First-principles data

[hybrid DFT (HSE06)] In(NO3)3 (space group R-3c): calculated minimum direct band gap = 5.30 eV, volumetric mass density = 2.16 g/cm³, E_hull (compound itself excluded from the hull) = -31 meV/atom
[r2SCAN+U] FeO(OH) (space group R3m): calculated minimum direct band gap = 2.60 eV
[r2SCAN+U] BiFeO4 (space group I41md): calculated minimum direct band gap = 0.26 eV
[hybrid DFT (HSE06)] wurtsalt ZnZrN2 (space group P3m1): calculated minimum direct band gap = 3.94 eV
[hybrid DFT (HSE06)] P3NO9 (space group Cc): calculated minimum direct band gap = 4.22 eV, volumetric mass density = 2.51 g/cm³, E_hull (compound itself excluded from the hull) = 49 meV/atom
[HSE06+D3] Cd4GeTe6 (space group Cc): calculated minimum direct band gap = 0.66 eV, calculated band gap with SOC = 0.46 eV, volumetric mass density = 6.26 g/cm³, E_hull (compound itself excluded from the hull) = 30 meV/atom
[hybrid DFT (HSE06)] Pb2ScOsO6 (space group R3): calculated minimum direct band gap = 2.41 eV
[DFT (r2SCAN)] In2HfO5 (space group Cmcm): calculated minimum direct band gap = 3.17 eV
[hybrid DFT (HSE06)] Cu3(PO4)2 (space group P21/c): calculated minimum direct band gap = 3.87 eV, volumetric mass density = 4.58 g/cm³
[hybrid DFT (HSE06)] KCuMoS4 (space group I-4): calculated minimum direct band gap = 2.44 eV
[hybrid DFT (HSE06)] BaAgNiMn3F11 (space group R3c): calculated minimum direct band gap = 3.73 eV
[hybrid DFT (HSE06)] K8Sr2W4ReO20(AsO4) (space group P1): calculated minimum direct band gap = 3.72 eV, volumetric mass density = 3.90 g/cm³, E_hull (compound itself excluded from the hull) = 27 meV/atom